Calculated properties

Compound, Space group, System, Functional, net magnetic moment μ [μ_B/atom]
GdOF, P4/nmm, -, B3LYP, 2.33
Hf2CrN3, Immm, +0.75% biaxial strain in the (001) plane, r2SCAN, 0.43
Mo3Rh2Co, P-6m2, -, LDA, 0.04
MnPt2Ni2, C2/m, -, PBEsol+SOC, 0.99